Calculated properties

| compound | system | functional | remark | result |
|---|---|---|---|---|
| single silver adatom on platinum (111) subjected to 3% in-plane biaxial compression | - | r2SCAN+rVV10 | the program warned about an electronic state | d(ad–Pt), shortest, most stable site 2.71 Å; adatom height at the lowest-energy site, relative to the outermost atom of the clean surface 2.19 Å; q_Bader at the most stable adsorption site 0.36 e; magnitude of the Hirshfeld atomic spin population N↑ − N↓ of the adatom at the minimum-energy site 0.00 μB; E(hcp) − E(fcc) 0.026 eV |
| ZnEt2 adsorbed on a free monolayer of MoSe2 | coverage 0.66 per nm², intact | r2SCAN+rVV10 | - | closest-contact distance between adsorbate Zn and surface Se atoms not bonded to each other 3.66 Å |
| reaction Ru(Me-amd)2(CO)2* + H* → Ru(Me-amd)(CO)2* + HMe-amd* on Ru(10-15) precovered with 11.8 H per nm² | 1.69 nm² cell, HMe-amd: N,N'-dimethylacetamidine, Me-amd: N,N'-dimethylacetamidinate | harmonic transition-state theory on RPBE//rev-vdW-DF2 | an adsorbed state may be short-lived; the barrier may be far too high, as the path may not begin at the reactant's lowest pose; the barrier may be too low, as DFT didn't follow the whole path; DFT didn't follow the whole path; may be too fast, as any rise to the separated fragments isn't counted | log10 of the forward reaction rate per site in s⁻¹ at unit coverages and 200 °C -8.7; log10 of the forward reaction rate per site in s⁻¹ at unit coverages and 300 °C -5.0; log10 of the forward reaction rate per site in s⁻¹ at unit coverages and 400 °C -2.3 |
| amorphous InZnO_x (In/Zn = 1/1) | In atom (bonded to 6 O at 2.14 to 2.45 Å), defect-free, quenched sample 7 | r2SCAN with semicore states | such values missed their lab check, which had only other elements; a learned potential made the glass | indium-115 quadrupolar coupling C_Q 159 MHz |
| wurtzite-type AlN with yttrium substituted on 8.33% of the cation sites | (0001) film at 0% biaxial strain, one quasi-random Al44Y4N48 cell, uniform polarization reversal through the layered hexagonal structure | r2SCAN+rVV10 | - | c-axis spontaneous polarization, half the polarization change on switching 126.9 μC cm⁻²; average displacement of the anions with respect to the cations 1.159 Å; effective charge of an anion over its travel -2.98 e |
| amorphous Ga-Zn oxide (Ga:Zn = 1:5) | O atom (neighbours Ga at 1.83 Å (which has 4 O), Zn at 1.99 Å (4 O), Zn at 2.02 Å (4 O), Zn at 2.27 Å (5 O)), defect-free, quenched sample 6, 1 eV broadening, energy scale calibrated to ZnO's measured peak | r2SCAN with half a core hole | such values missed their lab check; a learned potential made the glass | O K-edge absorption onset at a cross section of 0.25 Mb 531.65 eV; absorption-weighted mean photon energy ⟨E⟩ at the O K edge from 528 to 548 eV 538.90 eV; energy of the 1st of 2 peaks in the oxygen K-edge X-ray absorption spectrum 537.7 eV; absorption peak position E_peak at the O K edge (peak 2 of 2) 540.0 eV |
| the aqueous conversion of [RuO2(C2H3O2)(OH)(H2O)] (trigonal bipyramidal, triplet, ligand bound by 1 carboxyl O) to [RuO(C2H3O2)(OH)3(H2O)] (octahedral, singlet, ligand bound by 1 carboxyl O) | balanced by liquid water; ligand, in any protonation state: acetate | PBE0-D3(BJ)/SMD//B3LYP-D4 with no outer waters | not checked against measurements | Gibbs energy change under standard-state conditions at 25 °C 34.0 kJ mol⁻¹ |
| solid V(C11H21Si2)2 (C11H21Si2 has SMILES C[Si](C)(C)c1cc[c-]([Si](C)(C)C)c1) | molecular crystal, space group C2/c, 2 formula units per primitive cell | PBE0-D4//rev-vdW-DF2 | the same calculation in rev-vdW-DF2 missed its lab check on differences between like compounds | ΔE_sub (static, no vibrations) 118.6 kJ mol⁻¹; molar enthalpy of sublimation at T = 298 K 114.7 kJ mol⁻¹; dispersion component (D4) of the static energy of sublimation 146.1 kJ mol⁻¹ |
| N3≡Ga• dangling bond near the SiO2/Al0.25Ga0.75N polar-face interfaces | 0.6 Å into the Al0.25Ga0.75N from interface 1, the metal face, (0001), of Al0.25Ga0.75N against SiO2, total charge 0, reaction: Ga-H + H′2 → Ga-H′ + HH′ | r2SCAN + transition-state theory with a kT/h prefactor | one path at one site in one model; more than one step, with one saddle converged; not checked against measurements | order of magnitude, log10(k/s⁻¹), of the forward rate with zero-point vibrational energy correction at 125 °C 6.5; order of magnitude, log10(k/s⁻¹), of the forward rate with zero-point vibrational energy correction at 400 °C 9.4; log10 of the reverse-reaction rate per second with zero-point vibrational energy correction, 125 °C 6.5; log10 of the reverse-reaction rate per second with zero-point vibrational energy correction, 400 °C 9.4 |
| diffusion of the pair of substitutional Ag and a vacancy on Si sites along the (114)[1-10] symmetric tilt grain boundary in C11b WSi2 | - | DFT-PBEsol | not checked against measurements; may be too low, as the bulk's cell is small | migration barrier in the easiest direction minus the bulk's, plus the segregation energy -2.86 eV |
| In-Ga-Zn oxide (amorphous, 2:1:1 metal atomic ratio) | In atom (bonded to 6 O; 3.89 Å from the defect) at an O vacancy with one H 2.6 Å away (charge -1; as H on metal; the missing O was bonded to 2 In and 2 Zn; the metals nearest to the vacant site are Zn at 1.6 Å, In at 1.9 Å, In at 2.1 Å, Zn at 2.5 Å and Zn at 3.5 Å) | DFT (r2SCAN) | such values missed their lab check, which had only other elements; a learned potential made the glass; metals trap two of the electrons, and in HSE06 such forms are almost never as stable as charge +1 | indium-115 quadrupolar coupling C_Q 243 MHz; asymmetry parameter of the nuclear quadrupole interaction 0.62 |
| SiH3SiH2SiH2 adsorbed on Si-terminated MnP-type RhSi(011) (axes b < a < c) precovered with 4.4 PF3 per nm² | 1.58 nm² cell | RPBE//rev-vdW-DF2 | the same calculation in rev-vdW-DF2 missed its lab check on clean surfaces | formation energy relative to SiH4(g) and H2(g) 0.91 eV; shift in adsorption energy vs. the clean surface (positive if weaker) 1.38 eV |